HgPbSe2 (P3m1, #156) by SevenNet-l3i5 (machine-learned potential) → formation energy from the elements -0.31 eV per atom
Bi2CaHfO6 (R3, #146) by HSE06 → formation energy from the elements -2.24 eV per atom